At the HISS level, the Pd(In) defect in InP (total magnetization (μB): 2 for q = +1, 3 for q = 0) (remark: the same atoms are lower as another defect; the spin is unsure; from an extrapolated curve; such values missed their lab check) shows a Franck–Condon energy EFC in final charge state +1, from the ground-state geometry of initial charge state 0 of 0.13 eV and an electron–phonon coupling strength (Huang–Rhys factor) in charge state +1, from the geometry of charge state 0 of 7.5.

According to DD-r2SCAN, the Se(Si)–Niᵢ complex in Si (total magnetization (μB): 1 for q = +1, 0 for q = 0) (remark: such values missed their lab check) has a Franck–Condon energy EFC in final charge state +1, from the ground-state geometry of initial charge state 0 of 0.05 eV, an electron–phonon coupling strength (Huang–Rhys factor) in charge state +1, from the geometry of charge state 0 of 3.1, an effective mode energy in charge state +1, one-dimensional +1/0 configuration coordinate of 16 meV, a Franck–Condon energy EFC in final charge state 0, from the ground-state geometry of initial charge state +1 of 0.04 eV, an electron–phonon coupling strength (Huang–Rhys factor) in charge state 0, from the geometry of charge state +1 of 3.3 and an effective mode energy in charge state 0, one-dimensional +1/0 configuration coordinate of 13 meV.

According to HISS, a vacancy of As in cubic BAs (F-43m) (net spin 1 μB at charge 0 and 0 μB at charge -1) (remark: the same atoms are lower as another defect; the spin is unsure; may be a broken-symmetry spin state; such values missed their lab check) has a Franck–Condon energy EFC in final charge state 0, from the ground-state geometry of initial charge state -1 of 0.07 eV, an electron–phonon coupling strength (Huang–Rhys factor) in charge state 0, from the geometry of charge state -1 of 2.4, an effective mode energy in charge state 0, one-dimensional 0/-1 configuration coordinate of 30 meV, a Franck–Condon energy EFC in final charge state -1, from the ground-state geometry of initial charge state 0 of 0.08 eV, an electron–phonon coupling strength (Huang–Rhys factor) in charge state -1, from the geometry of charge state 0 of 2.6 and an effective mode energy in charge state -1, one-dimensional 0/-1 configuration coordinate of 31 meV.

At the r²SCAN level, the Cu(Y) defect in cubic Y₂O₃ (Ia3̄) (Y site type: 6 × O at mean 2.28 Å, spin polarization 1 μB at q = +1 and 2 μB at q = 0, metastable minimum used for q = 0) (remark: a lower electronic state was found; such values missed their lab check) shows a Franck–Condon energy EFC in final charge state 0, from the ground-state geometry of initial charge state +1 of 1.40 eV.